Calculated properties

formula; space group; functional; rigidity modulus [GPa]; Young's modulus [GPa]
PrInTe₂; R3̄m; r2SCAN+rVV10; 20; 50
CuAu-type In₀.₅Ga₀.₅As; -; r2SCAN meta-GGA; 36; 91
Cs₂Sn₂O₃; Pnma; r2SCAN+rVV10; 11; 27
NiMnV₄O₁₂; C2; r2SCAN+U; 32; 82
Na2LiUO4; I4/mmm; r2SCAN meta-GGA; 47; 115
Cu2ZnSnS4; I-42m; r2SCAN meta-GGA; 32; 84
YHf₃N₄; R3̄m; r2SCAN meta-GGA; 162; 401
Ba₇SiN₆; Pbcn; r2SCAN meta-GGA; 25; 66